formula, symmetry, case, theory, theoretical band gap [eV]
monoclinic Ag₂ZnSnSTe₃, "Cm, No. 8", +2% (001) biaxial strain, WC, 0.0